Si₄GeC₃ in P4̄3m, neutral C vacancy, 32-atom cell, from the pure elements by MACE-MPA-0 (machine-learned potential) -> energy of formation 0.05 eV
ZrTiN2 in Pmmn by GGA-PBE -> formation energy -1.70 eV/atom
Ge3Si5 in P3m1, neutral Ge interstitial, 32-atom cell by GGA-PBE -> largest displacement of a host atom 1.437 angstrom
RhSi (rhodium silicide) in P2₁/c, (010) surface plane, 4.6 Å film by RPBE -> E_vac − E_F 4.84 eV
Ta2O5 in Pbam, As substituting for O (site 1 of 3), 1 in 20 by GGA-PBEsol -> ΔE_sub 5.55 eV
Na3Sc3Ag6As4P2 in P321, neutral As vacancy (next to 6 Ag and 3 Na), 36-atom cell by GGA-PBE (remark: doubtful) -> total spin magnetic moment of the cell 1 Bohr magnetons, maximum local spin moment 0.105 Bohr magnetons
RuBr3 in P63/mcm, I substituting for Br, 1 in 18 by PBE+D3(BJ) -> electronic density of states near the Fermi level (within about 0.4 eV) 0.604 states/eV per atom
In5P2As3 in R3m, (11-20) surface, 8.6 Å film by GGA-PBE -> conduction band minimum below the vacuum level 4.08 eV
BaTiO3 in Pmm2, Fe substituting for Ti, under -3% of biaxial strain in the (100) plane, 1 in 8 by PBEsol+U -> total spin magnetic moment of the cell 4 Bohr magnetons, maximum local spin moment 3.730 Bohr magnetons
NbW₂Mo₃ in C2/m by r²SCAN -> electronic density of states near the Fermi level (within about 0.2 eV) 0.452 states/eV per atom
ScTaO₄ (scandium tantalate) in I4₁md by GGA-PBEsol -> m_e* 0.88 m0
Ge3Si3N8 in P-6, neutral H interstitial, 28-atom cell, from the pure elements by r²SCAN (remark: doubtful: it includes the strain energy of another functional's geometry) -> energy of formation 2.99 eV